Computed values

At the band alignment (HSE06, as a correction to r2SCAN) level, double perovskite Ca₂AlTaO₆ (001) (against: SiC) (remark: from the mean of two faces 1.8 eV apart; about 2.0 eV more on a face of like energy) shows a hole barrier height Φh from cubic-phase SiC (HSE06) of -0.10 eV.